First-principles data

orthorhombic CoNb [Pmma, orthorhombic] by MACE-MPA-0 (machine-learned potential) -> max. Γ phonon freq. (computed cell) 205.5 1/cm
orthorhombic Ca3S4Sr [Cmmm, orthorhombic] by r2SCAN+D3(BJ)-ATM -> average high-frequency dielectric constant 4.541, zero-frequency electronic refractive index (directional average) 2.131
tetragonal In2Te5 [I4/m, tetragonal] by LDA -> hole conductivity effective mass (directional harmonic mean) 0.240 mₑ, modulus of rigidity (Hill average) 17.68 GPa, aggregate Young's modulus Y (VRH) 43.15 GPa, c11 53.26 GPa, c12 9.38 GPa
rhombohedral Al5As2P3 [R3m, rhombohedral] by HSE06 -> calculated E_gap 2.07 eV
trigonal Br6CsHgIn [P312, trigonal] by r2SCAN+D3(BJ)-ATM -> formation energy per atom -1.27 eV/atom
CdAlF6 [R-3] by HSE12s -> near-Fermi-level density of states (DOS, window half-width ≈ 0.2 eV) 0.815 states/eV per atom
rhombohedral CHf2Mg [R3m, rhombohedral] by HSEsol -> calculated E_gap 0.00 eV
NaCl-type HgSe by vdW-DF-cx -> calculated E_gap 0.00 eV; vs measured: HgSe (F-43m): band gap = 0.0 eV (zero-gap material)
trigonal LaO3Y [P-3m1, trigonal] by r2SCAN -> unit-cell parameter a 3.798 angstrom, length of lattice vector c 11.98 angstrom, density ρ 6.118 g/cm^3, mean NN distance 2.350 angstrom, minimum first-shell distance around O 2.260 angstrom, distance from oxygen to the furthest atom in its first coordination sphere 3.154 angstrom
orthorhombic CuNi [Pmma, orthorhombic], in the PtCu lattice by HSE06 -> near-Fermi-level density of states (DOS, window half-width ≈ 0.2 eV) 0.275 states/eV per atom, spin polarisation in the vicinity of the Fermi level -13.52 %, largest local magnetic moment (spin contribution) 0.999 Bohr magnetons
orthorhombic B2C2Ca [Pnnm, orthorhombic] by PET-OMAD-S (machine-learned potential) -> modulus of rigidity (Hill average) 101.9 GPa, aggregate Young's modulus Y (VRH) 236.6 GPa, VRH Poisson's ratio 0.161, isotropic aggregate V_P 9.793 km/s, transverse acoustic velocity v_T in polycrystalline form 6.224 km/s, elastic-constant Debye temperature T_D 921.1 K
cubic ReSi [P2_13, cubic] by PBEsol -> formation energy per atom -0.36 eV/atom; vs measured: formation enthalpy = -42.6 kJ/mol (298 K)
cubic Cd3HgSe4 [P-43m, cubic] by HSE06 -> cell volume per atom 29.2 Å³ per atom
GaAl4N5 [Imm2], +0.5% uniaxial strain along [100] by PET-OMAD-S (machine-learned potential) -> mean phonon thermal conductivity κ_ph at a temperature of 300 K 98.28 W/mK, directionally averaged lattice thermal conductivity at 300 K without isotope scattering 101.5 W/mK
LiFeCl4 [I-4] by LAK -> net spin moment 0.83 μB/atom
monoclinic CdInTi10 [C2/m, monoclinic], under uniaxial strain of -3% in the [100] direction by PBEsol+DMFT -> largest long-lived d-shell local moment in the paramagnetic state 0.593 Bohr magnetons, maximum equal-time d-shell moment 1.771 Bohr magnetons, quasiparticle mass enhancement 1/Z 1.349
tetragonal Ag2CuSnTe4 [I-42m, tetragonal] by LDA -> wavenumber of the lowest-lying optical phonon at the Brillouin zone centre (negative if imaginary) 45.05 1/cm
trigonal P2Sr3 [P-3m1, trigonal] by LDA -> cell volume per atom 28.8 Å³ per atom
rhombohedral AgInSe2 [R-3m, rhombohedral] by LDA -> near-Fermi-level density of states (DOS, window half-width ≈ 0.2 eV) 0.366 states/eV per atom, average electron speed at the Fermi level 4.255 10⁵ m/s
rhombohedral Ba2STe [R-3m, rhombohedral] by HSE06 -> calculated direct gap E_g,dir 2.744 eV
monoclinic PbSn2Ta9 [C2/m, monoclinic], -3.6% biaxial strain in (100), no Poisson relaxation by r2SCAN -> near-Fermi-level density of states (DOS, window half-width ≈ 0.4 eV) 0.625 states/eV per atom, strain-induced change in total energy 72.75 meV per atom, average in-plane stress (tensile positive) -18.89 GPa
tetragonal Ni2PtW [I-4m2, tetragonal] by PBEsol -> formation energy per atom -0.22 eV/atom
orthorhombic Au4BaCaMg2Sn2 [C222, orthorhombic] by PBEsol+D3(BJ) -> near-Fermi-level density of states (DOS, window half-width ≈ 0.4 eV) 0.501 states/eV per atom
monoclinic Hf3Se6TaTe2 [P2/m, monoclinic] by r2SCAN+rVV10 -> wavenumber of the lowest-lying optical phonon at the Brillouin zone centre (negative if imaginary) 20.22 1/cm